At the r2SCAN level, an O atom (bonded to 2 In and 2 Zn; to 2 In and 3 Zn without the defect; 2.87 Å from the defect) at an O vacancy holding two H (charge +2; as one H on metal and a hydroxyl; the missing O was bonded to 2 In and 2 Zn; nearest metals In at 2.1 Å, Zn at 2.1 Å, Zn at 2.4 Å, In at 2.8 Å and Zn at 3.0 Å) in amorphous indium zinc oxide with an atomic In:Zn ratio of 1:2 (remark: not checked against measurements; a learned potential made the glass; without the cell's charged background, about 0.2 eV higher per unit of positive charge; with the core hole its sign may differ) shows an initial-state chemical shift of the O 1s binding energy from its mean in the defect-free film of 0.10 eV and a change in the atom's initial-state O 1s binding energy on introducing the defect of 0.19 eV.
At the r2SCAN level, an O atom (bonded to 1 Ga and 2 Zn; 3.87 Å from the defect) at an O vacancy holding one H (charge -1; as H on metal; the missing O was bonded to 2 Ga and 1 Zn; nearest metals Ga at 1.4 Å, Ga at 2.0 Å, Zn at 2.0 Å, Ga at 3.3 Å and Ga at 3.5 Å) in amorphous gallium zinc oxide with an atomic Ga:Zn ratio of 1:1 (remark: not checked against measurements; a learned potential made the glass; metals trap two of the electrons; includes a lasting rearrangement of the glass; without the cell's charged background, about 0.2 eV higher per unit of positive charge; with the core hole its sign may differ) shows an initial-state chemical shift of the O 1s binding energy from its mean in the defect-free film of -0.55 eV and a change in the atom's initial-state O 1s binding energy on introducing the defect of -0.04 eV.